Calculated properties

* rock salt SnSe (Fm3̄m), point defect W_Sn, on 1 of 16 sublattice sites: GGA-PBEsol (remark: doubtful: the moment doesn't fit the electron count, so bands are partly filled on this k-mesh) computed energy gap between occupied and unoccupied states 0.000 eV
* Hf₄S₇Se (Cm): rVV10 E_f -1.6 eV atom⁻¹